HSE06 run on HfZrO₄ (Pc, monoclinic), H–Mg complex (Hᵢ–Mg_Hf), net spin 1 μB at charge +2 and 0 μB at charge +1, in a metastable form at charge +1 (remark: the host also self-traps holes; such energies were too low in their lab check) finished: optical ionization energy (vertical) for hole detrapping from charge +2 = 1.93 eV